Calculated properties

CaPb2 [P63/mmc], (0001) biaxial strain, ε = -1% by r²SCAN -> relative change in the (0001) interplanar spacing 0.646 %